First-principles data

[PBEsol ΔSCF on r²SCAN+rVV10 geometries] hydroxylated monoclinic HfO2(-111), with 2.3 terminal OH and 2.3 bridging OH per nm², N atom (bonded to 2 C, and to Hf of the surface) of intact adsorbed imidazole, coverage 0.76 per nm² (remark: not checked against measurements): core-level N 1s binding-energy shift (relative to N bonded to 2 C in gaseous imidazole) = 0.68 eV
[HSE06//r²SCAN+rVV10] 4H-SiC(0001) slab with each top Si singly terminated by OH, after one-for-one replacement of OH with Cl to a coverage of 6.1 Cl/nm², removal of one surface atom as SiCl(g), 0.98 nm² supercell (remark: not checked against measurements; an upper bound; on the hexagonally stacked one of this polytype's two terraces; the starting surface has a lower form): removal energy of the most easily removed site found, with surface species providing any ligands = 8.55 eV
[transition-state theory on rev-vdW-DF2//r²SCAN+rVV10 (no better than guessing on published processes)] bare Si0.5Ge0.5(100), with buckled dimers (p(2×2)) versus amorphous SiO2 with 4.1 OH per nm², initial uptake of SiH4 with no inhibitor, under 10 Pa of precursor (remark: this method missed its lab check on sticking probabilities; first steps on ideal surfaces, not a film's selectivity; one patch of a glass that a learned potential made; the limits are for a further step that takes 1 s or no time; the slab has a lower form; this approach missed its lab check on selectivity): lower bound on log10 S at 500 °C (S being the uptake rate on bare SiGe divided by that on SiO₂) = 5.2, lower bound on log10 S at 600 °C (S being the uptake rate on bare SiGe divided by that on SiO₂) = 3.3, upper limit of log10 S at 500 °C (S = uptake rate on bare SiGe divided by that on SiO₂) = 6.7, upper limit of log10 S at 600 °C (S = uptake rate on bare SiGe divided by that on SiO₂) = 6.0
[r²SCAN ΔSCF on r²SCAN+rVV10 geometries] clean NiSi(010) slab (Miller indices referred to the Pnma cell with b shortest), Si atom (bonded to 3 H and Cl, and to Si of the surface) of intact adsorbed SiH3Cl, surface coverage 0.89 nm⁻² (remark: its lab check passed, but had no case like this; the thin slab distorts; the surface is metastable, as it has a lower form; partly dissociated, with a bond stretched by over 18%; at best metastable, as a reacted form is lower): BE(Si 2p3/2) relative to the Fermi edge with single-line experimental calibration = 100.16 eV, silicon 2p3/2 core-electron binding energy shift (ΔCEBE) from the same level in the substrate = 0.59 eV, Si 2p3/2 CLS in the initial-state approximation, relative to the substrate peak = 0.34 eV, ΔBE_final(Si 2p3/2) vs. substrate peak = 0.25 eV
[r²SCAN+rVV10 with HSE06 band edges] zinc-blende InSb in F-43m, interstitial Cu, with the pure elements as reservoirs (remark: an unsure finite-size correction; a lower state may be missing; not checked against measurements): formation energy ΔE_f with the Fermi level at the center of the bandgap = 0.99 eV, stable charge state q at midgap E_F = 1 e
[r2SCAN] amorphous multicomponent oxide with In, Ga and Zn cations in a mole ratio of 4:1:1, O atom (bonded to 4 In; 3.44 Å from the defect) at an O vacancy (charge +2; the missing O was bonded to 3 In and 1 Zn; nearest metals In at 2.4 Å, In at 2.6 Å, Zn at 2.6 Å, In at 2.7 Å and In at 3.3 Å) (remark: not checked against measurements; a learned potential made the glass; without the cell's charged background, about 0.2 eV higher per unit of positive charge; with the core hole its sign may differ): O 1s binding energy shift without final-state effects, relative to the O average in the defect-free film = 0.67 eV, initial-state O 1s core-level binding energy shift relative to the same atom in the defect-free structure = 0.29 eV
[r²SCAN+rVV10] antipolar orthorhombic Pbca Hf₀.₅Zr₀.₅O₂ with a lanthanum cation fraction of 6.25% and a compensating oxygen-vacancy concentration of 1.56% of O sites, lattice-matched to the polar phase's (111) plane under 0% biaxial strain, own minimum-energy orientation, cation disorder from a single Hf₁₅Zr₁₅La₂O₆₃ SQS: cell volume normalized per cation site = 33.92 Å^3, half the trace of the in-plane stress tensor (tensile positive) = 0.0 GPa
[DD-PBE0 on HSE06 geometries] alpha-quartz germanium oxide, O vacancy (V_O), charge +1, spin 1/2, about C1 symmetry, nucleus: Ge with 3 O at 1.76 to 1.77 Å, with the most spin (remark: this charge is never the stable one; the isotropic part lacks core polarization): ⁷³Ge isotropic HF parameter a = -640 MHz, ⁷³Ge dipolar hyperfine constant T (A∥ = a_iso + 2T) = -23.0 MHz
[transition-state theory on rev-vdW-DF2//r²SCAN+rVV10] Si(001)-(2×1) with SB steps having rebonded edges and H passivation away from the reaction site, reaction SiH3Cl(g) → SiH3* + Cl* (dissociative adsorption) at two neighbouring rebonded atoms at a step's foot (bare Si and bare Si), 4.73 nm² supercell (remark: r2SCAN+rVV10 missed its lab check on barriers): log₁₀ of the rate of crossing the barrier from the gas, per free site, in s⁻¹, at p = 1 Torr and T = 400 °C = 3.9, log₁₀ of the rate of crossing the barrier from the gas, per free site, in s⁻¹, at p = 1 Torr and T = 600 °C = 3.5, log₁₀ of the rate of crossing the barrier from the gas, per free site, in s⁻¹, at p = 1 Torr and T = 800 °C = 3.4, log₁₀ of the rate of crossing the barrier from the gas, per free site, in s⁻¹, at p = 1 Torr and T = 1000 °C = 3.3
[HSE06] theta-Al2O3 in C2/m, vacancy of Al, charge -2, spin 1/2, on the Al site with 4 O at a mean 1.77 Å, about Cs symmetry, nucleus: Al with 4 O at 1.73 to 1.77 Å, 3.18 Å from the atom with the most spin (remark: the isotropic part lacks core polarization): smallest-magnitude principal component of A(²⁷Al) = 0.72 MHz, intermediate-magnitude principal component of A(²⁷Al) = -1.06 MHz, principal ²⁷Al hyperfine coupling of largest magnitude = -1.11 MHz
[ωB97M-V//ωB97X-D3(BJ)] dissociation of an isolated FeF(CO) molecule into Fe(CO) and F⁻ upon capture of a free electron (remark: not checked against measurements; a ground state's spin is unsure): thermochemical reaction threshold ΔE(0 K) = 2.48 eV
[HSE06] O at an interstitial site in amorphous In-Zn oxide (In:Zn = 2:1 at. ratio), peroxide configuration when the defect charge is 0, one O coordinated to In at 2.20 and 2.26 Å, the other to In at 2.18, 2.26 and 2.31 Å (remark: a learned potential made the glass; not checked against measurements, and a related check on crystals missed; the RPA puts such levels lower in energy; one site in one model): (2-/0) transition level below the conduction band = 0.31 eV
[LDA on r²SCAN+rVV10 geometries] wz-AlN with V_N at the 180° DW on (10-10), zigzag IDB* wall, defect charge q = +3, A_wall = 185 Å² per defect, flat-wall switching path (remark: not checked against measurements): E_b of the pristine domain wall (same wall area) = 5.791 eV
[r²SCAN+rVV10] clean NiAl(110) slab, surface Ni atom (bonded to H, 6 Al and 3 Ni, and to Se of the adsorbate; 0.1 Å below the adsorbate-free surface's top heavy atom; one of 2 alike) beside reacted H2Se (split into Se (on Al and Ni) and 2 × H (on Ni)), surface coverage 1.08 nm⁻² (remark: other products may be lower): bonded Ni–H distance = 1.66 Å, min. Ni-Al bond distance = 2.36 Å, max. Ni-Al bond distance = 2.64 Å, shortest Ni–Ni bond = 2.60 Å, upper end of the Ni–Ni bond-length range = 2.83 Å, length of the Ni-Se bond to the adsorbed species = 2.41 Å
[LAK on r²SCAN geometries] amorphous InGaZnO₄ with a low mass density of 5.53 g cm⁻³, Ga atom (bonded to 4 O; 3.74 Å from the defect) at an O vacancy (charge +2; the missing O was bonded to 1 Ga and 2 Zn; nearest metals Zn at 2.2 Å, Ga at 2.3 Å, Zn at 2.5 Å, Zn at 3.1 Å and Ga at 3.7 Å) (remark: such values missed their lab check; a learned potential made the glass): ⁷¹Ga QCC (C_Q) = 10.5 MHz
[HSE06-D3(BJ)//r²SCAN+rVV10 with a ωB97M-V cluster correction] chlorine-terminated Ge(111) surface, reaction GeH2(g) + Cl* → GeH2Cl* (insertion in a surface bond) at a surface Ge atom, 1.25 nm² supercell (remark: not checked against measurements; other bonds change too; the saddle may be that of another motion): activation barrier relative to the adsorbed state = 0.29 eV, apparent barrier referenced to separated reactants = -0.36 eV, activation energy of the reverse reaction = 1.78 eV
[scalar-relativistic MP2] isolated system of one neutral krypton atom and one neutral strontium atom, zero of energy at infinitely separated atoms, lowest electronic state obtained (remark: not checked against measurements): interatomic potential at 1.5 Å = 36.36 eV, interatomic potential at 1.6 Å = 26.30 eV, interatomic potential at 1.8 Å = 13.83 eV, interatomic potential at 2 Å = 7.248 eV, interatomic potential at 2.2 Å = 3.800 eV, interatomic potential at 2.4 Å = 2.025 eV
[rev-vdW-DF2 on r²SCAN+rVV10 geometries] single Li atom on free-standing ML 1T-ZrS₂ with a top-bottom S vacancy pair at the shortest possible separation (remark: the same calculation in r2SCAN+rVV10 missed its lab check; the empty opening is metastable): relative energy of the permeation transition state (reference: isolated atom) = -1.20 eV, energy at the through-sheet saddle point with respect to an adatom on the defect-free sheet = 1.82 eV
[r²SCAN+rVV10//rev-vdW-DF2] CNH₂* → CNH* + H* on the Si-terminated TaSi₂(10-12) surface (remark: the same calculation in rev-vdW-DF2 missed its lab check; the surface itself rearranges): activation energy from the adsorbed reactant = 1.07 eV
[r²SCAN+rVV10] wurtzite AlN co-doped with Mg (8.33% of cation sites) and Si (8.33% of cation sites), (0001) monodomain film, in-plane biaxial strain 0%, a single quasi-random Al₄₀Mg₄Si₄N₄₈ configuration: e33 (clamped-ion) = -0.41 C/m2, internal-strain part of the piezoelectric stress constant e33 = 1.90 C/m2, elastic constant C33 without internal-strain relaxation = 470 GPa
[CCSD(T)//ωB97X-D3(BJ)] gaseous YBr2(NH2), name: amidodibromoyttrium (remark: not checked against measurements): vertical ionization potential = 9.91 eV, first adiabatic ionization energy = 9.15 eV, vertical EA = 0.99 eV, adiabatic electron affinity EA_ad = 1.17 eV, VDE (anion) = 1.31 eV
[scalar-relativistic r²SCAN] isolated system of one neutral fluorine atom and one neutral titanium atom, lowest-lying electronic state obtained: highest occupied orbital eigenvalue ε_H at 1.5 Å = -2.78 eV
[PBEsol ΔSCF on r²SCAN geometries] amorphous Al2O3 between TiN(001) electrodes, mean line of the regular Al atoms 3 to 5.5 Å from the metal in the amorphous Al2O3 in a stack (remark: one small model of the interface; the stack has a lower, rebuilt form; the oxide's binding energies are probably too high): Al 2p XPS peak position in binding energy (E_F = 0, calibrated to one measured peak) = 75.88 eV
[r²SCAN+rVV10] a free-standing (011) film of 8 cation layers cut from polar orthorhombic (Pca21) Hf0.5Zr0.5O2, polar axis c, Hf and Zr in alternate planes, with 3 HF taken up on each face per 37 Å² cell (remark: not checked against measurements): mean bond length of F bound to 1 cation (at the polarization's positive face) = 2.01 Å, mean Bader charge of F bound to 1 cation (at the polarization's positive face) = -0.75 e, average bond length of 2-fold coordinated F at the positive polar surface = 2.17 Å, avg. Bader charge of F (CN = 2, +P surface) = -0.80 e, average bond length of 3-fold coordinated O at the positive polar surface = 2.08 Å, avg. Bader charge of O (CN = 3, +P surface) = -1.30 e
[a collision-limit estimate on ωB97M-V//PBE0-D3(BJ)] gas-phase reaction AlI → Al + I (remark: not checked against measurements): log10 of an upper bound on the high-pressure rate constant in s⁻¹ at 200 °C = -24.2, log10 of an upper bound on the high-pressure rate constant in s⁻¹ at 300 °C = -17.4, log10 of an upper bound on the high-pressure rate constant in s⁻¹ at 400 °C = -12.6
[ωB97M-V//ωB97X-D3(BJ)] gas-phase ion-pair formation e⁻ + InH3(SMe2) → InH2(SMe2)⁺ + H⁻ + e⁻ (remark: not checked against measurements): thermochemical reaction threshold ΔE(0 K) = 7.94 eV
[ωB97M(2) with measured sublimation enthalpies] the reaction Ir(EtCp)(chd)(g) + 13 (CH3)2NNH2(g) → Ir(s) + 13 CH3NCH2(g) + 13 HCN(g) + 43/2 H2(g), chd: 1,3-cyclohexadiene (remark: the same calculation in ωB97M-V missed its lab check): 298 K reaction enthalpy = 17.62 eV
[PBE0-D3(BJ)//ωB97X-D3(BJ)] gas-phase DI channel e⁻ + TaF₅(OH₂) → 2e⁻ + TaF₄(OH₂)⁺ + F (remark: not checked against measurements): thermochemical reaction threshold ΔE(0 K) = 12.68 eV
[scalar-relativistic Hartree-Fock] isolated system of one neutral platinum atom and one neutral mercury atom, lowest-energy electronic solution found, head-on encounter, energy as E_CM (remark: not checked against measurements; lacks spin-orbit coupling, which matters here): closest-approach distance at 1 eV = 2.307 Å, closest-approach distance at 3 eV = 2.114 Å, closest-approach distance at 10 eV = 1.854 Å, closest-approach distance at 30 eV = 1.597 Å, closest-approach distance at 100 eV = 1.305 Å
[HSE06 on r²SCAN+rVV10 geometries] antipolar orthorhombic (Pbca) ZrO2 with Sc on 6.25% of the cation sites and compensating vacancies on 1.56% of the O sites, clamped to the polar phase's (001) plane at 0% biaxial strain, in its own lowest orientation, one quasi-random Zr30Sc2O63 cell (remark: not checked against measurements): energy above the polar Pca2_1 film = -2.8 meV per formula unit
[optB88-vdW//rev-vdW-DF2] adlayer of NH₃ on the Al termination of Al₃Ti(110), supercell area of 1.4 nm² (remark: not checked against measurements): E_ads per adsorbate at 0.7 nm⁻² (average, negative = bound) = -0.82 eV, E_ads per adsorbate at 2.9 nm⁻² (average, negative = bound) = -0.68 eV, E_ads per adsorbate at 4.3 nm⁻² (average, negative = bound) = -0.61 eV
[PBE0-D3(BJ) on r²SCAN+rVV10 geometries] low-density amorphous form of SiO₂, one N2 molecule, lowest-energy site in one cell, centered 3.26 Å from the nearest atom of the pristine glass, shortest contact N–O 3.17 Å (remark: not checked against measurements; the glass is a bond-switching model): E_sol (vs. free gas, < 0 if bound) = -0.30 eV